Calculated properties

Calculations on a neutral iodine monovacancy (VI) (site 3 of 3) in Y2I3 in C2/m, monoclinic (30-atom cell, I-rich) with DFT (r2SCAN) (remark: doubtful: it includes the strain energy of another functional's geometry) yield an E_f of 3.38 eV. With hybrid DFT (HSE06), we obtain for a (11-20)-oriented K4ZnSb2 surface in R-3m, rhombohedral (11.9 Å film) an IP of 3.28 eV. With hybrid DFT (HSE06), we obtain for ordered Rb0.5K0.5N3 in I422, tetragonal a shear modulus (VRH average) of 10.54 GPa, an isotropic Young's modulus in the Voigt–Reuss–Hill (VRH) scheme of 26.73 GPa, a ΔH_mix relative to KN3 (I4/mcm) and RbN3 (I4/mcm) of 4.012 meV/atom, a Hill-averaged Poisson ratio of 0.268, a polycrystalline longitudinal elastic wave velocity vl of 3.743 km s⁻¹ and a polycrystalline shear wave velocity of 2.106 km s⁻¹. With LDA+U, we obtain for a gallium dopant on a vanadium site (Ga(V)) in alpha-divanadium pentoxide in Pmmn, orthorhombic (1 in 8) a theoretical energy gap between occupied and unoccupied states of 0.045 eV. With r2SCAN+rVV10, we obtain for a (0001)-oriented VRh3 surface in P63/mmc, hexagonal (12.8 Å film) a work function Φ of 5.15 eV. Calculations on the (001) surface of Au3Ag2In2 in C2/m (13.2 Å film) with DFT (PBEsol) yield a theoretical band-gap energy of 0.00 eV. Calculations on a neutral gallium antisite on the iridium site (GaIr) (site 2 of 3) in Y2Ir4GaGe3 in P-4m2, tetragonal (30-atom cell) with hybrid DFT (HSE06) yield a mean density of states in a window of roughly ±0.4 eV centred on EF of 0.418 states/eV per atom. With hybrid DFT (HSE06), we obtain for Li substituting for Na (site 1 of 2) in Na4TlI5 in Immm (1 in 12) a lattice parameter a of 4.607 Å, a length of lattice vector b of 6.704 Å, a c-axis length of 23.40 Å, an average nearest-neighbor distance at the 6-coordinate dopant site of 3.145 Å and a relative variation of the volume per atom of -1.320 %. With DFT (PBEsol), we obtain for the (110) surface of UNi2In in Fm-3m (9.0 Å film) a mean NN distance of 2.605 Å, a film thickness (nucleus to nucleus) of 6.974 Å and a shortest nearest-neighbor distance of 2.520 Å. With WC, we obtain for Y2ScRh3 in P4/mmm, tetragonal (remark: doubtful) a mean density of states in a window of roughly ±0.2 eV centred on EF of 0.399 states/eV per atom. With rVV10, we obtain for ordered PtS0.5Se1.5 in Cm, monoclinic a mean density of states in a window of roughly ±0.4 eV centred on EF of 0.253 states/eV per atom. With PET-OMAD-S (machine-learned potential), we obtain for Cu2In2SiGeSe8 in C2, monoclinic an incompressibility of 35 GPa. Calculations on Sn substituting for Pb (site 2 of 6) in Pb6SSe3Te2 in Pmm2 (1 in 12) with r2SCAN+rVV10+SOC yield a theoretical energy gap between occupied and unoccupied states of 0.018 eV. With DFT (r2SCAN), we obtain for a (10-10)-oriented Y6PdBi2 surface in P-62m, hexagonal (21.7 Å film) a γ_surf of 0.83 J m-2. With SG4, we obtain for a (10-10)-oriented In3Ga4Ge2 surface in P-62m, hexagonal (6.3 Å film) (remark: doubtful: it includes the strain energy of another functional's geometry) a γ_surf of 0.61 J m-2. Calculations on a neutral magnesium monovacancy (VMg) in Mg2Rh5NiB2 in P4/mbm, tetragonal (40-atom cell, from the pure elements) with DFT (PBEsol) yield an E_f of 3.21 eV. With DFT (r2SCAN), we obtain for Zr6RuIn2 in P-62m a mean density of states in a window of roughly ±0.4 eV centred on EF of 1.048 states/eV per atom, a shear modulus (VRH average) of 44.59 GPa, an isotropic Young's modulus in the Voigt–Reuss–Hill (VRH) scheme of 117.3 GPa, an elastic modulus C11 of 164.8 GPa, an elastic modulus C12 of 88.86 GPa and an elastic modulus C13 of 71.95 GPa. Calculations on Zr6N5O in C2/m with DFT (r2SCAN) yield an elastic-constant Debye temperature TD of 627.0 K. With DFT (r2SCAN), we obtain for Ir2Pd2Co3NiSi4 in Fmm2, orthorhombic a mean density of states in a window of roughly ±0.4 eV centred on EF of 0.830 states/eV per atom, a shear modulus (VRH average) of 80.97 GPa, an isotropic Young's modulus in the Voigt–Reuss–Hill (VRH) scheme of 217.9 GPa, a ΔH_mix relative to IrPdNi2Si2 (P4mm) and IrPdCo2Si2 (P4mm) of 17.93 meV/atom, a Hill-averaged Poisson ratio of 0.346 and a polycrystalline longitudinal elastic wave velocity vl of 5.688 km s⁻¹. Calculations on BaMg2AuSi in Fmm2, orthorhombic with optB86b-vdW yield a mean density of states in a window of roughly ±0.4 eV centred on EF of 0.426 states/eV per atom. With MS1, we obtain for SrCa2In2As4 in C2/m, monoclinic a theoretical band-gap energy of 0.65 eV. Calculations on Ba3IrC3N3 in P63/m, hexagonal with DFT (PBEsol) yield a formation enthalpy of -0.67 eV/atom. With DFT (PBEsol), we obtain for the (001) surface of MnAlSi in P4/nmm (11.4 Å film) a mean density of states in a window of roughly ±0.2 eV centred on EF of 0.638 states/eV per atom, a spin polarization near the Fermi level of -28.03 % and a largest on-site spin moment of 1.703 μ_B. Calculations on a slab cut parallel to the (001) plane of PdIn (about 10 Å thick, with Cd for the outermost In) with DFT (r2SCAN) yield a mean density of states in a window of roughly ±0.2 eV centred on EF of 0.344 states/eV per atom. Calculations on a (101)-oriented MgHf2Ir3 surface in P4/mmm, tetragonal (9.0 Å film) with DFT-LDA yield a mean density of states in a window of roughly ±0.2 eV centred on EF of 0.528 states/eV per atom. Calculations on MgCd3SSe3 in Pm, monoclinic with MS1 (remark: doubtful: it includes the strain energy of another functional's geometry) yield a formation enthalpy of -0.81 eV/atom. Calculations on a (110)-oriented MgHfZrAg surface in P4mm, tetragonal (8.9 Å film) with DFT (PBEsol) yield a γ_surf of 1.61 J m-2. With MACE-MPA-0 (machine-learned potential), we obtain for MgLaIrSi2 in I-4m2 an incompressibility of 118 GPa. Calculations on a silicon dopant on an aluminum site (SiAl) in cubic Laves phase ytterbium dialuminide (1 in 16) with BEEF-vdW (remark: doubtful) yield a mean density of states in a window of roughly ±0.4 eV centred on EF of 0.453 states/eV per atom. With hybrid DFT (HSE06), we obtain for a (11-20)-oriented LaGa2Ge2 surface in P-3m1, trigonal (8.8 Å film) a work function Φ of 3.63 eV. With DFT-LDA, we obtain for a ruthenium dopant on a technetium site (RuTc) in alpha-technetium(III) chloride (1 in 6) (remark: doubtful: it includes the strain energy of another functional's geometry) a substitutional energy of 1.38 eV. With DFT (r2SCAN), we obtain for the (100) surface of Ag2In2Sn in P4/mbm (4.1 Å film) (remark: doubtful) a mean density of states in a window of roughly ±0.2 eV centred on EF of 0.496 states/eV per atom.